DFT results

SCAN run on AsBrSn2 [Pmn21], 2D slab, number of layers: 2 finished: electron affinity = 4.77 eV
GGA-PBE run on SnSi3 [R3m], (11-20) surface, 8.1 Å film, hydrogen-capped finished: electron affinity = 3.51 eV
GGA-PBE run on wurtzite OZn, (10-10) surface, film thickness 8.4 Å finished: electron affinity = 4.74 eV [lab value: electron affinity = 4.6 eV (single crystal, (10-10) face, sputtered and annealed, extrapolated to time zero after annealing, ARUPS)]
LDA run on Pb2SSe [R-3m], (11-20) surface, film thickness 4.3 Å finished: electron affinity = 3.34 eV